DFT results

Compound, System, Functional, Remark, ΔG‡ at 80 °C (maximum rise in G from the reactants or any prior minimum) [kJ/mol], log10(k_Eyring/s⁻¹) per bond at 80 °C with 1 mol/L etchant
Si–Cl cleavage of SiCl3-Cl by F⁻ (in water), "associative attack at 1 molar etchant, with 3 more water molecules included explicitly", ωB97M-V/SMD//B3LYP-D4, "this method missed its lab check; the change with temperature is unreliable; rough, as its top isn't a saddle", 48.9, 5.6